compound	space group	system	functional	remark	result	expt.
SrCd2O3	Immm	(103) surface	r²SCAN	may be polar	surface energy 0.99 J/m²	-
2H-WTe$_{2}$	-	-	r2SCAN+rVV10	-	shear modulus 32 GPa; Young's modulus 77 GPa	WTe2 (Pmn21): Young's modulus 149.1 GPa (monolayer)
L12 LuPd$_{3}$	-	-	r2SCAN, from the optical spectrum	-	plasma energy of the free electrons 4.95 eV	-
Cu2 S1 Si1 Te3 Zn1	Cm	-	r²SCAN	-	calculated Kane energy of the transition across the least direct gap 1.06 eV	-